DFT results

1. In3Al2As3Sb2 (R3m): r2SCAN meta-GGA (remark: without LO-TO splitting) highest optical phonon frequency at Γ 359 cm^-1
2. SnGe8Pb3 (Pmm2, No. 25), at 1 GPa: DFT (PBEsol) (remark: without LO-TO splitting) highest optical phonon frequency at Γ 253 cm^-1
3. Zr5MoSi4 (P4/m, No. 83): DFT (PBEsol) (remark: without LO-TO splitting) highest optical phonon frequency at Γ 432 cm^-1
4. CoSiN2 (P63/mmc, No. 194), on the lattice of CoCN2: DFT (PBEsol) (remark: without LO-TO splitting) highest optical phonon frequency at Γ 1325 cm^-1
5. Rb2HfIBr5 (I4mm, No. 107): DFT (PBEsol) (remark: without LO-TO splitting) highest optical phonon frequency at Γ 198 cm^-1
6. Nb2Fe (P-3m1, No. 164): HSE06 hybrid DFT (remark: doubtful: a missing or small moment may come from starting with too little spin, or none; without LO-TO splitting) highest optical phonon frequency at Γ 261 cm^-1
7. MnCdSe2 (R-3m, No. 166): MACE-MPA-0 (machine-learned potential) (remark: doubtful: it relaxed to a cell whose proportions differ from the given one's by over 8%; without LO-TO splitting) highest optical phonon frequency at Γ 270 cm^-1
8. Ba4OSe3 (R-3m, No. 166): DFT (PBEsol) (remark: without LO-TO splitting) highest optical phonon frequency at Γ 265 cm^-1
9. ordered Rb0.5K0.5SbS2 (C2, No. 5), +0.8% biaxial strain in the (001) plane: r2SCAN meta-GGA (remark: without LO-TO splitting) highest optical phonon frequency at Γ 338 cm^-1
10. GaTaO4 (C2/m, No. 12): DFT (PBEsol) (remark: without LO-TO splitting) highest optical phonon frequency at Γ 922 cm^-1
11. BeCu2PbSe4 (I-42m, No. 121): PET-OMAD-S (machine-learned potential) (remark: without LO-TO splitting) highest optical phonon frequency at Γ 509 cm^-1
12. KAlSnO4 (I-4, No. 82): SevenNet-0+D3(BJ) (machine-learned potential) (remark: without LO-TO splitting) highest optical phonon frequency at Γ 801 cm^-1
13. B3 BeS, at 1.5 GPa: r2SCAN meta-GGA (remark: without LO-TO splitting) highest optical phonon frequency at Γ 576 cm^-1
14. SrRhGa (P4/nmm), +1.5% biaxial strain in the (001) plane: r2SCAN meta-GGA (remark: without LO-TO splitting) highest optical phonon frequency at Γ 217 cm^-1
15. Co2AgSn4 (R-3m, No. 166): HSE06 hybrid DFT (remark: without LO-TO splitting) highest optical phonon frequency at Γ 218 cm^-1
16. CoAg5 (Cmmm): r2SCAN meta-GGA (remark: not the ground state; without LO-TO splitting) highest optical phonon frequency at Γ 175 cm^-1
17. TaVNi6 (Cmmm), +3% uniaxial strain along [100]: HSE06 hybrid DFT (remark: without LO-TO splitting) highest optical phonon frequency at Γ 289 cm^-1
18. ThCdNAs (R-3m, No. 166), +1.5% uniaxial strain along [11-20], other dimensions held: SevenNet-0+D3(BJ) (machine-learned potential) (remark: without LO-TO splitting) highest optical phonon frequency at Γ 553 cm^-1
19. Ni3C (R-3c), +1.2% biaxial strain in the (0001) plane: MACE-MPA-0 (machine-learned potential) (remark: without LO-TO splitting) highest optical phonon frequency at Γ 605 cm^-1
20. AgZn2AlTe4 (I-42m, No. 121), at 1.5 GPa: DFT (PBEsol) (remark: without LO-TO splitting) highest optical phonon frequency at Γ 323 cm^-1
21. W3Rh (Fm-3m, No. 225): HSE06 hybrid DFT (remark: without LO-TO splitting) highest optical phonon frequency at Γ 186 cm^-1
22. SrCuFeB2 (I-4m2): SevenNet-l3i5 (machine-learned potential) (remark: without LO-TO splitting) highest optical phonon frequency at Γ 570 cm^-1
23. NiSn (P63/mmc, No. 194): optB88-vdW (remark: without LO-TO splitting) highest optical phonon frequency at Γ 267 cm^-1
24. NiAs-type MgTe (P63/mmc), +1.5% biaxial strain in the (0001) plane, other dimensions held: DFT (PBEsol) (remark: without LO-TO splitting) highest optical phonon frequency at Γ 299 cm^-1